{"formula": "NaCl-type yttrium monosulphide", "xc": "PBEsol, quasi-harmonic to first order", "direction-averaged linear CTE at 300 K from PBEsol [ppm/K]": 11.1, "mean linear CTE (300–1000 K, PBEsol) [ppm/K]": 11.9, "average Grüneisen parameter at 300 K (PBEsol)": 1.79}
{"formula": "ZnAuPS4", "sg": "I-4", "xc": "DFT (r2SCAN)", "ΔEf [eV per atom]": -0.37}
{"formula": "K2PtP2", "sg": "Cmcm", "xc": "r2SCAN+rVV10", "minimum optical phonon frequency at q = 0 [1/cm]": 35, "top of the phonon spectrum at Γ with the LO–TO correction applied [1/cm]": 504}
{"formula": "RbTeO2F", "sg": "Cm", "xc": "hybrid DFT (HSE06)", "calculated band gap [eV]": 3.74}
{"formula": "Na2Sr2Hg", "sg": "I4/mmm", "xc": "DFT (r2SCAN)", "middle principal plasma frequency normalised by the highest": 0.83}
{"formula": "LuBi2O4I", "sg": "P4/mmm", "xc": "hybrid DFT (HSE06)", "calculated Eg (direct) [eV]": 2.75}
{"formula": "scandium oxide fluoride", "sg": "C2/m", "xc": "hybrid DFT (HSE06)", "ΔEf [eV per atom]": -3.89}
{"formula": "BaBe2S3", "sg": "Cmcm", "xc": "DFT (r2SCAN)", "ΔEf [eV per atom]": -1.61}
{"formula": "KTlCl2", "sg": "P4/mmm", "xc": "optB86b-vdW", "ΔEf [eV per atom]": -1.64}
{"formula": "CsGaF4", "sg": "P4/mmm", "xc": "r2SCAN, of the electrons alone, at long wavelengths", "refr. index": 1.505, "birefringence": 0.014}
{"formula": "LiCl3", "sg": "Pnma", "xc": "r2SCAN+rVV10", "magnetization M [Bohr magnetons per atom]": 0.00}
{"formula": "CaGaSiN3", "sg": "Cc", "case": "wavelength: 1064", "xc": "at 1064 nm, PBE carried to HSE06's gap by Miller's rule", "largest effective nonlinear optical coefficient d_eff under phase matching at 1064 nm [pm/V]": 0.00, "d_eff²/n³ for phase-matched SHG at 1064 nm [pm²/V²]": 0.00, "d_powder(1064 nm) [pm/V]": 2.57, "largest second-harmonic d coefficient for all-parallel polarisations at a fundamental wavelength of 1064 nm [pm/V]": 4.21}
{"formula": "AuAlS3", "sg": "Pmma", "xc": "a calculation of effective masses (r2SCAN on HSE06+D3's structure, without spin-orbit coupling)", "energy separation between the VBM and the opposite-spin valence band edge [eV]": 0.00}
{"formula": "Pb4Bi2O7", "sg": "Fmm2", "xc": "hybrid DFT (HSE06)", "calculated Eg (direct) [eV]": 2.90}
{"formula": "LiInGa", "sg": "Pnma", "xc": "DFT (r2SCAN)", "width of the spectral range with hyperbolic behavior [eV]": 0.00, "C*": 4, "L*": 83, "a* value": 3, "b* value": -3, "lowest plasma energy Ep over electric-field directions [eV]": 3.23}
{"formula": "NaCdSb", "sg": "Pnma", "xc": "HSE06+D3", "calculated Eg (direct) [eV]": 0.52, "density [g cm⁻³]": 5.69}